Compound, Symmetry, Method, Result
Zr2SnS2Se4, P3m1, r2SCAN+D3(BJ)-ATM, electron effective mass m* 0.47 m_e
Bi3InSe6, R3m, r2SCAN+D3(BJ)+SOC, E_form -0.42 eV per atom